Task: estimate the transition-state theory on r2SCAN+rVV10 result for the reaction [C4H9S]* + Mo(C6H6)2 → [C4H9S]Mo(C6H6)* + C6H6 at a full inhibitor layer of butanethiol (bound by BuSH → C4H9S* + ½ H2; 5.6 per nm²), less one molecule per cell, on bare (100) face of TiN (1.78 nm² surface unit cell, gas-phase pressure of 10 Pa) (remark: not checked against measurements; from a constrained structure, not a true saddle; the reference layer relaxed to a lower form; with estimated vibrations).
Answer: log10 of the forward prefactor in s⁻¹ at 250 °C, with the adsorbed state as the initial state 12.2 and log10 of the forward rate constant from the adsorbed state (s⁻¹) at 250 °C -20.5

Task: estimate the r²SCAN result for an In atom (neighbours O at 2.10, 2.14, 2.19 and 2.37 Å; nearest metal In at 3.06 Å; 2.04 Å from the defect) with the most spin in its sphere at an O vacancy (charge +1; the missing O was bonded to 3 In; nearest metals In at 2.0 Å, In at 2.3 Å, In at 2.4 Å, Ga at 3.3 Å and Ga at 3.7 Å) in underdense amorphous InGaZnO4 of density 4.75 g/cm³ (remark: not checked against measurements; a learned potential made the glass; this method's Ga and In couplings were 30 to 70% too small in two measured radicals; the isotropic part lacks core polarization; this form is never the stable one in HSE06).
Answer: isotropic hyperfine constant A_iso of ¹¹⁵In 3864 MHz, principal hyperfine parameter Aii of ¹¹⁵In (smallest in magnitude) 3802 MHz, ¹¹⁵In hyperfine coupling tensor principal component (intermediate in magnitude) 3808 MHz and principal ¹¹⁵In hyperfine coupling constant of greatest magnitude 3984 MHz